Calculations on Nb4Ni3Si4 (space group No. 6) with r2SCAN yield a ΔHf of -0.65 eV/atom.

With r2SCAN+rVV10, we obtain for NiInAsO6 (space group No. 102) a ΔHf of -1.25 eV/atom.

Calculations on KIr2P2 (space group No. 139) with PBE yield a ΔHf of -0.65 eV/atom.

Calculations on CsPd3Bi2 (space group P6/mmm) with r2SCAN+rVV10 yield a ΔHf of -0.22 eV/atom.

Calculations on ThRh3Si2 (space group P6/mmm) with r2SCAN+rVV10 yield a ΔHf of -1.04 eV/atom.

Calculations on Heusler Cu2MnIn with r2SCAN yield a ΔHf of -0.06 eV/atom.

Calculations on YAgPo2 (space group No. 113) with r2SCAN+rVV10 yield a ΔHf of -0.82 eV/atom.

Calculations on Ti2NiPt5 (space group No. 25) with r2SCAN yield a ΔHf of -0.83 eV/atom.

With r2SCAN, we obtain for RbKAl2Ge2 (space group P4mm) a ΔHf of -0.26 eV/atom.

Calculations on SnBr2F2 (space group No. 139) with rev-vdW-DF2 yield a ΔHf of -1.55 eV/atom.

With PBE, we obtain for SrTh2Pt3 (space group No. 63) a ΔHf of -1.11 eV/atom.

With r2SCAN, we obtain for KLi5O3 (space group P4/nmm) a ΔHf of -1.82 eV/atom.

Calculations on CeOSe (space group No. 129) with r2SCAN yield a ΔHf of -2.87 eV/atom.

Calculations on CuAl2-type iron distannide with r2SCAN yield a ΔHf of 0.12 eV/atom.

With r2SCAN+rVV10, we obtain for Cs3LuAs2 (space group Ibam) a ΔHf of -0.88 eV/atom.

Calculations on α-lead tin fluoride (space group No. 129) with r2SCAN yield a ΔHf of -2.49 eV/atom.

Calculations on Pb2Cu2Ge3O9 (space group No. 143) with HSE06+D3 yield a ΔHf of -1.34 eV/atom.

With r2SCAN, we obtain for Ti5Nb5Ge6 (space group Amm2) a ΔHf of -0.63 eV/atom.

Calculations on SrLa3Ga4Al2 (space group No. 59) with r2SCAN yield a ΔHf of -0.64 eV/atom.

Calculations on Ir4Cu2B3 (space group No. 71) with r2SCAN yield a ΔHf of -0.16 eV/atom.

With r2SCAN, we obtain for CaBeH4 (space group No. 88) a ΔHf of -0.42 eV/atom.

Calculations on BaThI6 (space group P-31c) with r2SCAN+rVV10 yield a ΔHf of -1.60 eV/atom.

With r2SCAN+rVV10, we obtain for TlCuHfS3 (space group No. 63) a ΔHf of -1.17 eV/atom.

Calculations on Ba3Tb8CdPd4O20 (space group No. 85) with r2SCAN yield a ΔHf of -2.83 eV/atom.